With DFT-r2SCAN, we obtain for a neutral Sr interstitial in Sr2Au (Pnnm) (24-atom cell) a density of electronic states g(E) within roughly 0.4 eV on either side of the Fermi level of 0.727 states/eV per atom.
With DFT-PBEsol, we obtain for neutral silver on the hafnium site (Ag_{Hf}) in Hf-Ag-Zn compound HfAgZn (P4/nmm) (calculated in a cell of 24 atoms) a density of electronic states g(E) within roughly 0.4 eV on either side of the Fermi level of 0.532 states/eV per atom.
Calculations on the Co-Pd-Au-Ni compound Co2PdAu5Ni6 (C2) with DFT-HSE06 (remark: doubtful: the cells may be in different spin or electronic states, so their differences needn't come from the stated change) yield a density of electronic states g(E) within roughly 0.4 eV on either side of the Fermi level of 0.252 states/eV per atom and a spin polarization P close to the Fermi level of -17.74 %.
With DFT (LDA), we obtain for In substituting for Al in MoCuAl4 (I4/mmm) (1 in 16) a density of electronic states g(E) within roughly 0.4 eV on either side of the Fermi level of 0.186 states/eV per atom.
With optB86b-vdW, we obtain for Pb substituting for Ga in TiRhPdGa (I-4m2) (1 in 8) a density of electronic states g(E) within roughly 0.4 eV on either side of the Fermi level of 0.626 states/eV per atom.
Calculations on iron incorporated on the manganese sublattice (Fe_{Mn}) in L21 MnPd2In (1 out of 8) with DFT-PBEsol yield a density of electronic states g(E) within roughly 0.4 eV on either side of the Fermi level of 0.530 states/eV per atom, a spin polarization P close to the Fermi level of -31.51 %, a net spin magnetisation per cell of 32.62 μB and a maximum spin magnetic moment on a single atom of 3.970 μB.
Calculations on ordered ZrPdAgIn0.5Al0.5 (P-4m2) with mBEEF yield a density of electronic states g(E) within roughly 0.4 eV on either side of the Fermi level of 0.405 states/eV per atom.
Calculations on VNbCSn (P-3m1) with HSE12s yield a density of electronic states g(E) within roughly 0.4 eV on either side of the Fermi level of 0.441 states/eV per atom.
Calculations on the Ti-Ga compound Ti3Ga5 (Pmmm) with r2SCAN-L yield a density of electronic states g(E) within roughly 0.4 eV on either side of the Fermi level of 0.510 states/eV per atom.
With DFT-HSE06, we obtain for calcium incorporated on the magnesium sublattice (Ca_{Mg}) in Mg-Sc-Ir compound MgSc3Ir2 (P4/mmm) (1 out of 4) a density of electronic states g(E) within roughly 0.4 eV on either side of the Fermi level of 0.353 states/eV per atom.
With DFT (LDA), we obtain for arsenic incorporated on the antimony sublattice (As_{Sb}) (site 2 of 3) in Y6Sb5Se (C2/m) (1 out of 15) a density of electronic states g(E) within roughly 0.4 eV on either side of the Fermi level of 0.232 states/eV per atom.
Calculations on the Ni-Au-Cu-Sn compound Ni2AuCuSn4 (P-3m1) with SOGGA yield a density of electronic states g(E) within roughly 0.4 eV on either side of the Fermi level of 0.449 states/eV per atom.